HSE06 predicts that substitutional tantalum on the yttrium site (TaY) in 2H-YCuO₂ (space group P6₃/mmc, no. 194) (doped with 25% tantalum) has a calculated energy gap between occupied and unoccupied states of 0.812 eV, a cell spin magnetic moment of 0.000 μB and a maximum spin magnetic moment on a single atom of 0.001 μB.

SevenNet-l3i5 (machine-learned potential) predicts that MgHfO₃ (magnesium hafnate) (space group R3̄, no. 148) has a compression modulus of 143 GPa.

PET-OMat-S (machine-learned potential) predicts that RhGa₄ (space group P4̄2₁c, no. 114) (remark: without LO-TO splitting) has an ω_max(Γ) of 234 cm^-1.

PBEsol predicts that substitutional cadmium on the silver site (CdAg) (next to 6 Ag and 6 Co) in Co₅Ag₂Cu (space group P3m1, no. 156) (doped with 25% cadmium) has a cell parameter a of 2.597 Å, a lattice parameter c of 16.91 Å, an average bond length at the dopant site (12 nearest neighbors) of 2.693 Å and a relative change in mean atomic volume of 0.871 %.

r2SCAN predicts that substitutional titanium on the gallium site (TiGa) in LiZn₂GaSe₄ (space group I4̄2m, no. 121) (1/4 substitution) has a substitutional energy of -0.57 eV.

HISS predicts that YSiO(112̄0) surface (space group R3̄m, no. 166) (5.6 Å thick film) has an electron affinity (EA) of 3.41 eV.

PBEsol predicts that Mg₂YGa₄ (space group C2/c, no. 15) has an average volume per atom of 19.4 Å3/atom.

LDA predicts that Ca2Zn4AlGe3 (space group P-4m2) has a DOS near EF (about ±0.4 eV) of 0.203 states/eV per atom.

r2SCAN gives a neutral bismuth interstitial (Biᵢ) in La₆P₃As₂Bi (space group C2/m, no. 12) (relative to the pure elements, supercell of 36 atoms) a formation energy of 2.79 eV.

PBEsol predicts that Hf₄NbC₂N₃(010) surface (space group Cm, no. 8) (6.8 Å thick film) has a surface energy per unit area of 1.73 J/m^2.

r2SCAN gives CoNi₂Pt₂Pd (space group I4̄m2, no. 119) a formation enthalpy of -0.07 eV/atom.

r2SCAN gives Ir₄Co (space group I4/m, no. 87) a DOS near EF (about ±0.4 eV) of 0.913 states/eV per atom, a near-EF spin polarization of -11.34 % and a maximum spin magnetic moment on a single atom of 1.979 μB.

DD-PBE0 gives a neutral Te-on-Ag antisite in Rb5AgO2Te (space group P4/mmm) (36-atom cell) (remark: doubtful) a calculated widest band gap in the vicinity of the Fermi level of 2.254 eV.

r2SCAN predicts that P substituting for O in ZnO2 (space group Pa-3) (1 in 32) has a cell spin magnetic moment of 1 μB and a maximum spin magnetic moment on a single atom of 0.112 μB.

r2SCAN gives Al₃PAs₂(101̄0) surface (space group P6₃mc, no. 186) (6.9 Å thick film) an electron affinity (EA) of 3.73 eV.

r2SCAN+rVV10 predicts that substitutional oxygen on the sulfur site (OS) (site 4 of 4) in Y₂MnS₄ (space group Cmc2₁, no. 36) (1/16 substitution) (remark: not the ground state) has a cell spin magnetic moment of 20 μB and a maximum spin magnetic moment on a single atom of 4.467 μB.

r2SCAN predicts that Mg₆CrNiO₈ (space group P4/mmm, no. 123) has a cell parameter a of 4.236 Å and a lattice parameter c of 8.369 Å.

PBEsol gives the (100) surface of In2TiO3 (space group Pnma) (6.0 Å film) a calculated minimum vertical band gap of 2.079 eV.

HSEsol predicts that InGa₃NAs₃ (space group Pm, no. 6) has a DOS near EF (about ±0.4 eV) of 0.025 states/eV per atom.

mBEEF predicts that Ba₅Mg(110) surface (space group C2/m, no. 12) (8.3 Å thick film) has an E_vac − EF of 2.34 eV.

rev-vdW-DF2 gives Hf₃Ru₂Pd(110) surface (space group P4/mmm, no. 123) (9.0 Å thick film) (remark: doubtful: it includes the strain energy of another functional's geometry) a surface energy per unit area of 2.16 J/m^2.

optB88-vdW gives a neutral nitrogen-site vacancy (VN) (site 4 of 8) in Y₃Sc₂In₃N₈ (space group Cm, no. 8) (relative to the pure elements, supercell of 32 atoms) (remark: doubtful: it includes the strain energy of another functional's geometry) a formation energy of 3.01 eV.

PET-MAD-S 1.6+D3(BJ) (machine-learned potential) gives K₂NaYCl₆ (space group R3̄, no. 148) a formation enthalpy of -2.49 eV/atom.

r2SCAN+SOC gives the (010) surface of UReB4 (space group Cmmm) (13.9 Å film) (remark: doubtful: it includes the strain energy of another functional's geometry) a surface energy per unit area of 2.80 J/m^2.

PBEsol predicts that Mo substituting for Ta in KNaLaTaO5 (space group P4/nmm) (1 in 4) has a cell spin magnetic moment of 1 μB.

r2SCAN0 gives Li₂ZnSi (space group F4̄3m, no. 216) a calculated widest band gap in the vicinity of the Fermi level of 1.383 eV and a calculated energy gap between occupied and unoccupied states of 1.383 eV.

PBEsol+DMFT predicts that CoPdNi₃(112̄0) surface (space group R3m, no. 160) (5.1 Å thick film) has a max. long-lived d moment (PM state) of 1.649 μB, a largest instantaneous d-shell moment m_inst of 1.898 μB and an effective mass enhancement of 3.988.

r2SCAN+SOC gives a neutral iridium interstitial (Irᵢ) in Y₄RuIr₂ (space group R3̄m, no. 166) (supercell of 28 atoms) a DOS near EF (about ±0.4 eV) of 0.459 states/eV per atom.

MACE-MPA-0 (machine-learned potential) predicts that Hf₄GaGeC₂(112̄0) surface (space group P6̄m2, no. 187) (6.5 Å thick film) has a surface energy per unit area of 1.93 J/m^2.

HSE06 gives La₂Pt₂In(100) surface (space group P4/mbm, no. 127) (3.9 Å thick film) (remark: doubtful) an E_vac − EF of 2.24 eV.

HSE06 gives a neutral silicon-site vacancy (VSi) (site 3 of 5) in ordered Sn₀.₀₆₂₅Si₀.₄₃₇₅Ge₀.₅ (space group Pmm2, no. 25) (relative to the pure elements, supercell of 32 atoms) (remark: doubtful: it includes the strain energy of another functional's geometry) a formation energy of 3.02 eV.

HISS predicts that a (110)-oriented film of Zr₃AlN (approx. thickness 10 Å, Ga instead of the outermost Al) has a calculated band gap of 0.00 eV.